First-principles data

compound	space group	system	theory	remark	result	lab value
L12 Mn$_{3}$Ge	Pm$\bar{3}$m, No. 221	under biaxial strain of +0.8% in the (111) plane	PBEsol+DMFT	-	largest lasting moment of a d shell in the paramagnet 2.922 μB; largest instantaneous moment of a d shell 3.256 μB	-
TaAg$_{5}$	P4/mmm, No. 123	-	EAM (force field)	-	volume 17.3 Å³ per atom	-
RhTeBr	P3m1	-	RPA@r2SCAN	-	formation energy -0.55 eV per atom	-
Ni$_{5}$SnP	P4/mmm, No. 123	-	DFT-HSE06	-	volume 12.1 Å³ per atom	-
IrCu$_{6}$	C2/m, No. 12	-	DFT-PBEsol	-	lowest optical phonon at the zone centre (negative if imaginary) 85.16 cm⁻¹	-
ordered Cu$_{3}$VS$_{2}$Te$_{0.5}$Se$_{1.5}$	Cm, No. 8	-	DFT-HSE06	-	theoretical band gap 1.65 eV	-
Zn$_{2}$SeO	P$\bar{4}$m2, No. 115	-	PBEsol+U+D4	-	lowest optical phonon at the zone centre (negative if imaginary) 51.00 cm⁻¹	-
Cs2MoBr5I	I4mm	-0.75% biaxial strain in the (001) plane	DFT-HSE06	doubtful: the run may have ended in a false, metastable or unconverged electronic or spin state	largest spin moment on one atom 1.863 μB	-
IrCo$_{2}$CuGa$_{4}$	R$\bar{3}$m, No. 166	-	MACE-MPA-0 (machine-learned potential)	-	bulk modulus 166 GPa	-
Hf$_{5}$Mn$_{4}$Cu	P4/mmm, No. 123	[110] axis strained by +2.4%, remaining dimensions unchanged	DFT-r2SCAN	-	net magnetic moment 0.24 μB per atom	-
Pd$_{2}$Ga	C2/m, No. 12	-	DFT-r2SCAN	-	bulk modulus 160 GPa	-
tantalum(IV) selenide	R$\bar{3}$m, No. 166	[1$\bar{1}$00] axis strained uniaxially by +0.8%	DFT (LDA)	-	theoretical band gap 0.00 eV	unstrained TaSe2 (phase not stated): band gap = 0 eV (a metal, no gap)